Simulation summary

## Zr4NiPd (I422)
r²SCAN+rVV10 results
average volume per atom: 19.1 Å³ per atom